Within r²SCAN, orthorhombic In2AlN2 (space group #36) is found to have an atomic volume of 15.5 Å^3/atom.

Within r2SCAN+U, monoclinic Ni2O(AsO4) (space group #15) is found to have an atomic volume of 11.1 Å^3/atom.